Calculated properties

crystal & system & functional & remark & result \\
\hline
O + Zr system (two neutral atoms in free space) & lowest-energy state found, with respect to the isolated atoms & scalar-relativistic r2SCAN & not checked against measurements; r2SCAN's free Zr atom has a configuration that isn't the lowest in CCSD(T) & interaction energy ΔE$_{int}$ at 1.4 Å -3.955 eV; interaction energy ΔE$_{int}$ at 1.5 Å -6.345 eV \\
Ni + Re system (two neutral atoms in free space) & lowest-energy state found, with respect to the isolated atoms & scalar-relativistic r2SCAN & not checked against measurements; lacks spin-orbit coupling, which matters here & interaction energy ΔE$_{int}$ at 1 Å 138.4 eV; interaction energy ΔE$_{int}$ at 1.1 Å 82.36 eV; interaction energy ΔE$_{int}$ at 1.2 Å 48.95 eV; interaction energy ΔE$_{int}$ at 1.3 Å 28.90 eV; interaction energy ΔE$_{int}$ at 1.4 Å 16.64 eV; interaction energy ΔE$_{int}$ at 1.5 Å 8.913 eV \\
an isolated pair of neutral Li and Ar atoms & lowest electronic state found, relative to the separate atoms & scalar-relativistic LDA & not checked against measurements & interaction energy ΔE$_{int}$ at 2 Å 0.339 eV; interaction energy ΔE$_{int}$ at 2.2 Å 0.145 eV; interaction energy ΔE$_{int}$ at 2.4 Å 0.065 eV; interaction energy ΔE$_{int}$ at 2.6 Å 0.027 eV; interaction energy ΔE$_{int}$ at 2.8 Å 0.005 eV; interaction energy ΔE$_{int}$ at 3 Å -0.010 eV \\
Sc + Cr system (two neutral atoms in free space) & lowest-energy state found, with respect to the isolated atoms & scalar-relativistic CCSD(T) & not checked against measurements & interaction energy ΔE$_{int}$ at 0.6 Å 534.2 eV; interaction energy ΔE$_{int}$ at 0.7 Å 288.5 eV; interaction energy ΔE$_{int}$ at 0.8 Å 166.1 eV; interaction energy ΔE$_{int}$ at 0.9 Å 101.8 eV; interaction energy ΔE$_{int}$ at 1 Å 62.15 eV; interaction energy ΔE$_{int}$ at 1.1 Å 38.16 eV \\
Cu + Pb system (two neutral atoms in free space) & lowest-energy state found, with respect to the isolated atoms & scalar-relativistic Hartree-Fock & not checked against measurements & interaction energy ΔE$_{int}$ at 0.8 Å 510.7 eV; interaction energy ΔE$_{int}$ at 0.9 Å 317.6 eV \\
an isolated pair of neutral Cu and La atoms & lowest electronic state found, relative to the separate atoms & scalar-relativistic MP2 & not checked against measurements & interaction energy ΔE$_{int}$ at 1 Å 154.2 eV; interaction energy ΔE$_{int}$ at 1.1 Å 95.15 eV; interaction energy ΔE$_{int}$ at 2.2 Å -1.271 eV \\
an isolated pair of neutral Be and Si atoms & lowest electronic state found, relative to the separate atoms & scalar-relativistic PBE0 & not checked against measurements & interaction energy ΔE$_{int}$ at 2 Å -1.585 eV \\
an isolated pair of neutral B and Ta atoms & lowest electronic state found, relative to the separate atoms & scalar-relativistic Hartree-Fock & not checked against measurements & interaction energy ΔE$_{int}$ at 0.15 Å 10706.7 eV; interaction energy ΔE$_{int}$ at 0.2 Å 5891.1 eV; interaction energy ΔE$_{int}$ at 0.25 Å 3574.1 eV; interaction energy ΔE$_{int}$ at 0.3 Å 2329.3 eV; interaction energy ΔE$_{int}$ at 0.35 Å 1582.1 eV; interaction energy ΔE$_{int}$ at 0.4 Å 1101.3 eV \\